| crystal | symmetry | method | result |
|---|---|---|---|
| cubic CuFeRh$_{4}$Se$_{8}$ | F$\bar{4}$3m | DFT-r2SCAN | electron density of states mass 12 m_e; effective density of conduction states at 300 K 1e+21 per cm³; distance to the next conduction band of its spin 0.01 eV; hole mass 4.7 m_e; hole density of states mass 7.5 m_e; effective density of valence states at 300 K 5.2e+20 per cm³ |
| rhombohedral BiNi$_{2}$SbO$_{6}$ | R3 | r2SCAN+U | electron density of states mass 3.0 m_e; effective density of conduction states at 300 K 1.3e+20 per cm³; distance to the next conduction band of its spin 0.36 eV; distance to the conduction bottom of the other spin 0.03 eV; hole mass 4.2 m_e; hole density of states mass 7.4 m_e |
| low-temperature clinopyroxene LiVSi$_{2}$O$_{6}$ | - | r2SCAN+U | electron density of states mass 19 m_e; effective density of conduction states at 300 K 2.1e+21 per cm³; distance to the next conduction band of its spin 0.00 eV; hole mass 20 m_e; hole density of states mass 18 m_e; effective density of valence states at 300 K 1.9e+21 per cm³ |
| CoTi(SO4)3 | Cc | r2SCAN+U | electron density of states mass 10 m_e; effective density of conduction states at 300 K 8.4e+20 per cm³; distance to the next conduction band of its spin 0.00 eV; hole mass 43 m_e; hole density of states mass 16 m_e; effective density of valence states at 300 K 1.7e+21 per cm³ |
| tetragonal CrSnAsO$_{6}$ | P4$_{2}$nm | r2SCAN+U | electron density of states mass 0.37 m_e; effective density of conduction states at 300 K 5.6e+18 per cm³; distance to the next conduction band of its spin 0.81 eV; hole mass 12 m_e; hole density of states mass 10 m_e; effective density of valence states at 300 K 8.4e+20 per cm³ |
| HfGeVO6 | P42nm | r2SCAN+U | electron density of states mass 14 m_e; effective density of conduction states at 300 K 1.3e+21 per cm³; distance to the next conduction band of its spin 0.10 eV; hole mass 7.3 m_e; hole density of states mass 12 m_e; effective density of valence states at 300 K 1e+21 per cm³ |
| (NH₄)₂RuCl₆ | Fm3̄m, #225 | r2SCAN+rVV10 | electron density of states mass 2.8 m_e; effective density of conduction states at 300 K 1.2e+20 per cm³; distance to the next conduction band of its spin 0.00 eV; distance to the conduction bottom of the other spin 1.17 eV; hole mass 4.4 m_e; hole density of states mass 7.7 m_e |
| rhombohedral AgInSn$_{2}$Br$_{6}$ | R3 | r2SCAN+rVV10 | electron density of states mass 1.3 m_e; effective density of conduction states at 300 K 3.9e+19 per cm³; distance to the next conduction band 0.07 eV; hole mass 0.49 m_e; hole density of states mass 0.46 m_e; effective density of valence states at 300 K 7.9e+18 per cm³ |